Simulation summary

compound	symmetry	system	functional	remark	result
hexagonal Sc3PtGa5	P-62m	-	mBEEF	-	volume 17.3 Å3/atom
triclinic PbTaNbO6	P-1	P-1 order with 33% unlike pairs	GGA-PBEsol	doubtful: it relaxed to a cell whose proportions differ from the given one's by over 8%	calculated electronic band gap 2.56 eV
TiTe2	Pa-3	-	r2SCAN+D3(BJ)	-	magnetic moment per atom 0.66 μB per atom
rhombohedral InSnPS6	R3	-	r²SCAN	-	E_form -0.30 eV per atom
Zr4Ir3RhPt4Zn4	P-43m	-	GGA-PBEsol	-	volume 15.8 Å3/atom
trigonal Nb3Co3Cu4	P3m1	-	GGA-PBEsol	-	density ρ 8.934 g/cm^3; average nearest-neighbor distance 2.541 angstrom; unit-cell edge length a 2.649 angstrom; lattice parameter c 21.71 angstrom; mean distance between the niobium site and the 12 closest atoms 2.712 angstrom
Cd5MgS5Se	Cm	-	PET-OMat-S+D3(BJ) (machine-learned potential)	-	minimum optical phonon frequency ω_min at the Γ point (imaginary modes negative) 36.85 cm-1
stannite-type copper zinc germanium selenide	-	-1% biaxial strain in the (100) plane	OFR2	-	strain energy Es 1.324 meV atom⁻¹; mean in-plane stress (negative in compression) -0.806 GPa